Simulation summary

Task: estimate the DFT-PBE result for Ga5AlN6 in R3.
Answer: electron effective mass 0.19 mₑ

Q: What does PW91 give for Cs$_2$RbTaO$_8$ in I$\bar{4}$2m (+3% biaxial strain in the (001) plane)?
A: The electron effective mass is 1.22 mₑ.

Q: What does mBJ give for LaNbO4 in P-4m2 (remark: doubtful)?
A: The electron effective mass is 0.95 mₑ.

Task: estimate the GLLB-SC result for a 2D sheet of W$_3$S$_4$Se$_2$ (+1.2% biaxial strain in its plane).
Answer: electron effective mass 0.29 mₑ